DFT results

zinc blende SZn, (001) biaxial strain, ε = -3.6% by GW (G0W0 from LDA) → calculated lowest direct band-gap energy E$_{dir}$ 3.398 eV [lab value: unstrained SZn (zincblende, F-43m): band gap 3.7 eV (300 K)]